Calculated properties

## film of SnS2(0001) [P-3m1] on Sr2PdO3(001) [Immm]
r2SCAN+rVV10 results
work of separation W_sep: 0.556 J m-2
shortest interatomic distance across the interface: 3.15 angstrom
dipole potential step across the interface: 2.53 eV

## GaSb–In0.0625Ga0.9375Sb heterointerface, (001) orientation, at the in-plane lattice constant of In0.0625Ga0.9375Sb
HSE06 + spin-orbit coupling results
conduction band offset ΔE_c (positive if lower in the first layer): -0.0712 eV
valence band offset ΔE_v (positive if lower in the second layer): 0.0113 eV
computed energy gap of the first layer: 0.538 eV
computed energy gap of the second layer: 0.478 eV